Compound	Space group	System	Theory	Remark	Maximum zone-center phonon frequency (no LO-TO splitting) [1/cm]
Ba2Sr2P2O	I4/mmm	+2% biaxial strain in the (001) plane, other dimensions held	r²SCAN	without LO-TO splitting	304
Na2TlAsSe4	No. 121	-	GGA-PBEsol	without LO-TO splitting	280
ScHfIrAg	No. 216	-	HSE	without LO-TO splitting	230
Ca4Au4BiSb3	No. 215	-	GGA-PBEsol	without LO-TO splitting	207
Al5PAs3Sb	No. 160	-	GFN1-xTB (tight binding)	without LO-TO splitting	416
MgCdZn2Se2S2	No. 5	(001) in-plane biaxial strain of -0.75%	MACE-MPA-0 (machine-learned potential)	without LO-TO splitting	322
Ga3Al2AsSb4	No. 160	-	PET-OMAD-S (machine-learned potential)	without LO-TO splitting	325
PtAg5	Cmmm	-	r²SCAN	without LO-TO splitting	172
TiAuIn2	No. 123	[001] axis strained uniaxially by -1.2%	HSE	without LO-TO splitting	233
LaCu3Al2	No. 191	-	GAM	without LO-TO splitting	331
CrMoCo8	No. 83	-	r²SCAN	doubtful; without LO-TO splitting	261
PbSe2 (lead diselenide)	No. 140	(001) in-plane biaxial strain of +0.75%	PET-MAD-S 1.6 (machine-learned potential)	without LO-TO splitting	247
Cs2PdBr3Cl	No. 38	-	PET-MAD-S 1.6+D3(BJ) (machine-learned potential)	without LO-TO splitting	291
MgLuAlO4	No. 74	[010] axis strained uniaxially by +2%	GGA-PBEsol	without LO-TO splitting	655
ordered CdSe0.2Te0.8	No. 160	-	Stillinger-Weber (force field)	without LO-TO splitting	234
KAg3HfSe4	No. 215	-	GGA-PBEsol	without LO-TO splitting	257
ordered HfSe1.5Te0.5	No. 156	[1-100] axis strained uniaxially by -2.25%	rVV10	without LO-TO splitting	213
KNaLi2Be4P4	No. 12	-	r²SCAN	without LO-TO splitting	675
HfMnRu2	No. 123	-	HSE	without LO-TO splitting	248
Cu4ZrTe4	I-42m	on the lattice of Cu4TiTe4	r²SCAN	without LO-TO splitting	262
Ag2ZnF4	No. 82	-	HISS+SOC	without LO-TO splitting	492
AgF (silver(I) fluoride)	No. 194	-	r²SCAN	without LO-TO splitting	342
B4NPAs2	No. 6	-	MACE-MPA-0 (machine-learned potential)	without LO-TO splitting	678
Ga3AlPAs3	No. 38	(001) in-plane biaxial strain of -0.75%	PET-OMAD-S+D3(BJ) (machine-learned potential)	without LO-TO splitting	384